Computed values

When the second transition state in the aqueous oxidation of the Si-Si bond of Si(OH)3-Si(OH)3 (a cluster model of silicon) by peracetic acid (3 further explicit waters, etchant at 1 mol/L, multistep oxidation; at this point: Si-O forms, Si-Si breaks, O-O breaks and H transfer) is calculated with B3LYP-D4/C-PCM, the Si–Si(leaving group) distance is 2.417 Å and the magnitude of the imaginary wavenumber is 370 cm⁻¹. We ran ωB97X-D3(BJ) on the transition state of the gas-phase oxidative addition Rh(Me-amd)(CO)2 + Si2H6 → Rh(Me-amd)(SiH3)2(CO)2 (singlet path; Me-amd: N,N'-dimethylacetamidinate) and found that its length of the breaking Si–Si bond is 2.42 Å, its Mayer bond-order index for the dissociating Si-Si bond is 0.77, its TS Rh-Si distance (shorter forming bond) is 2.60 Å, its Mayer bond order of the shorter incipient Rh-Si bond is 0.38, its Rh···Si distance, longer forming bond is 2.77 Å and its Rh-Si Mayer bond order of the longer forming bond is 0.28.